Calculated properties

monoclinic Hf5YN4 (No. 12) | r2SCAN | bulk modulus: 197 GPa